Computed values

Crystal	Space group	Case	Functional	Frequency below which phonons contribute 50% of κL [cm⁻¹]	Frequency below which phonons contribute 90% of κL [cm⁻¹]
Y2MnSe4	Fd-3m	evaluated at temperature T = 600 K	r²SCAN+rVV10	30	94
filled skutterudite CeRu4P12	-	evaluated at temperature T = 300 K	r2SCAN	107	212
Ti2Ru3As2	R3m	evaluated at temperature T = 600 K	r2SCAN	93	185
Rb3Sc2Cl9	R-3c	at 300 K	r²SCAN+rVV10	33	316
AgInSiS4	I-4	evaluated at temperature T = 600 K	r2SCAN	25	75
27R-carborundum	-	evaluated at temperature T = 600 K	r2SCAN	207	400
Ga2AlVO6	C2/c	evaluated at temperature T = 300 K	r²SCAN+U	78	198
PtIn6Si2O9	Fm-3m	evaluated at temperature T = 300 K	r2SCAN	48	169
ordered In0.25Ga0.75N	P-43m	evaluated at temperature T = 600 K	r2SCAN	97	204
ordered GaSb0.75As0.25	P-43m	evaluated at temperature T = 300 K	r²SCAN+rVV10	41	90
MnInMoF6	P-31c	at 300 K	r²SCAN+U	40	218
AgBi2RuO8	Cmmm	at 600 K	r2SCAN	59	164